Computed values

## trigonal Ga$_6$P$_5$As (P3m1), [0001]–[1$\bar{1}$00] shear strain: +6.75%
PBE0@PBE results
calculated bandgap: 2.3 eV

## rhombohedral LiBiO$_3$ (lithium bismuthate) (R3c)
HSE06@PBE results
calculated bandgap: 1.7 eV
experimental value: LiBiO3 (Pccn): band gap = 1.63 eV

## tetragonal FeSrCO$_2$ (P4/mmm), spin-polarized, FM
HSE06 results
calculated bandgap: 0.0 eV

## orthorhombic scandium tungsten arsenide (Sc$_3$W$_3$As$_2$) (Amm2), at p = 2 GPa
r2SCAN results
calculated bandgap: 0.0 eV

## NiCu2Sn (Pmmn), on the lattice of AgCu2Sn
PBEsol results
calculated bandgap: 0.0 eV

## tetragonal MgTiO$_3$ (magnesium metatitanate) (P4mm)
LDA results
calculated bandgap: 2.8 eV
experimental value: MgTiO3 (geikielite, R-3): band gap = 3.7 eV

## monoclinic Al$_3$B$_5$As$_8$ (Cm), (010) plane strained biaxially by +2%
vdW-DF results
calculated bandgap: 0.0 eV

## orthorhombic lead titanium tin oxide (Pb$_2$TiSnO$_6$) (Pmm2), +1.5% biaxial strain parallel to (010), zero out-of-plane strain
r2SCAN0 results
calculated bandgap: 4.0 eV